DFT results

PSeBr (space group R3m, No. 160) / HSE06+D3(BJ) / minimum optical phonon frequency ω_min at the Γ point (imaginary modes negative): 91.59 cm-1
SrBaK2I6 (space group C2/m, No. 12) / GGA-PBEsol / volume: 44.1 Å^3/atom
GaInAg2S4 (space group I-4, No. 82) / r²SCAN / minimum optical phonon frequency ω_min at the Γ point (imaginary modes negative): 32.31 cm-1
MgBe2ZnS4 (space group P-42m), +2% biaxial strain in the (001) plane, other dimensions held / GGA-PBEsol / minimum optical phonon frequency ω_min at the Γ point (imaginary modes negative): 113.0 cm-1